PBEsol (partly with r2SCAN force constants) + T-matrix and Boltzmann transport run on alpha-Ga2O3 in R-3c, Sb on Ga's site, charge +2, no free-carrier scattering, 1e20 defects/cm³, averaged over directions (remark: the same calculation in r2SCAN missed its lab check on dopants that give free carriers; the defect's scattering is probably a little low) finished: phonon thermal conductivity at room temperature with defect-induced force-constant changes but no mass difference = 14.5 W/(m·K)
HSE06 (partly with r2SCAN force constants) + T-matrix and Boltzmann transport run on zinc-blende InP in F-43m, Sb on In's site, charge +1, 1 unpaired electron, no free-carrier scattering, 1e20 defects/cm³ (remark: the same calculation in r2SCAN missed its lab check on dopants that give free carriers; the defect's scattering is probably a little low; leaves out scattering by the defect's spin or reorientation; from a small supercell, whose images affect the defect strongly) finished: phonon thermal conductivity at room temperature with mean free paths limited to 20 nm by boundary scattering = 3.84 W/(m·K), phonon thermal conductivity at room temperature with mean free paths limited to 100 nm by boundary scattering = 8.04 W/(m·K), phonon thermal conductivity at room temperature with mean free paths limited to 1000 nm by boundary scattering = 13.8 W/(m·K)